First-principles data

When Sb_Se in W3VS7Se (P3m1, No. 156) (substituted fraction x = 1/4) is calculated with r2SCAN+D3(BJ) (remark: doubtful: the run may have ended in a false, metastable or unconverged electronic or spin state), the spin polarisation in the vicinity of the Fermi level is -31.77 % and the total magnetic moment per cell is 4.576 Bohr magnetons.

When the (111) surface of iron arsenide Fe3As (Pm-3m, No. 221) (4.1-Å-thick slab) is calculated with HSE06 hybrid DFT (remark: doubtful), the spin polarisation in the vicinity of the Fermi level is -37.92 %.

When the (100) surface of dysprosium copper arsenide DyCuAs2 (P4/nmm, No. 129) (3.9-Å-thick slab) is calculated with BEEF-vdW, the spin polarisation in the vicinity of the Fermi level is -66.16 % and the max. atomic spin moment ms is 4.447 Bohr magnetons.

When Fe_Al in calcium aluminum oxide Ca3AlO (Pm-3m, No. 221) (doped with 12.5% iron) is calculated with GAM (remark: doubtful), the spin polarisation in the vicinity of the Fermi level is -22.76 % and the total magnetic moment per cell is 1.254 Bohr magnetons.

When the (110) surface of Sc-Hf-Co compound ScHfCo2 (P4/mmm, No. 123) (6.6-Å-thick slab) is calculated with HSE06 hybrid DFT, the spin polarisation in the vicinity of the Fermi level is 7.93 % and the max. atomic spin moment ms is 1.665 Bohr magnetons.

We ran HSE06 hybrid DFT on the Co-Ag-Cu compound Co2Ag2Cu3 (Cm, No. 8) (remark: doubtful: the cells may be in different spin or electronic states, so their differences needn't come from the stated change) and found that its spin polarisation in the vicinity of the Fermi level is -20.97 % and its max. atomic spin moment ms is 2.227 Bohr magnetons.

We ran r2SCAN meta-GGA on the (11-20) surface of manganese cobalt silicide Mn3Co3Si2 (R3m, No. 160) (3.9-Å-thick slab) (remark: doubtful) and found that its spin polarisation in the vicinity of the Fermi level is -2.43 %.

We ran r2SCAN meta-GGA on the (101) surface of Mg4Sc5Ni (P4/mmm) (12.6 Å film) (remark: doubtful) and found that its spin polarisation in the vicinity of the Fermi level is 20.64 %.